PBEsol+DMFT gives PdS2Cl6 in P-1 (at 3 GPa) a calculated band gap of 1.70 eV.
optB86b-vdW predicts that SrAu2 in Fd-3m, #227 has a calculated band gap of 0.00 eV.
r²SCAN+D3(BJ)-ATM gives Sr6Bi3I2Br in C2/m a calculated band gap of 1.31 eV.
DFT-HSE06 predicts that wurtzite-kesterite Ag2ZnSnS4 (-0.75% biaxial strain parallel to (001)) has a calculated band gap of 1.84 eV.
DFT-HSE06 gives BaSr3Mg2Sb3As in Cm, #8 a calculated band gap of 1.44 eV.
DFT (LDA) predicts that Ti2AlN in P6_3/mmc, #194 (-1% biaxial strain parallel to (0001)) has a calculated band gap of 0.00 eV. Experimentally, unstrained Ti2AlN (MAX phase, P63/mmc) has a band gap of 0 eV (a metal, no gap).
rev-vdW-DF2 predicts that La2GaAl2Ge in P-6m2, #187 has a calculated band gap of 0.00 eV.
GW (G0W0 from HSE06) predicts that AlB3N4 in P-4m2, #115 (uniaxial [110] strain of +3%, laterally clamped) has a calculated band gap of 5.06 eV.
DFT-HSE06 gives KSnFI2 in P2_1/m, #11 a calculated band gap of 3.20 eV.
DFT-HSE06 gives CaO3 in Aea2, #41 a calculated band gap of 4.69 eV.
DFT-HSE06 gives CdIn2SiAsP3 in Cm a calculated band gap of 1.75 eV.
DFT-r2SCAN gives Mo2IrSi3 in P4/mmm (+3% biaxial strain in the (110) plane) a calculated band gap of 0.00 eV.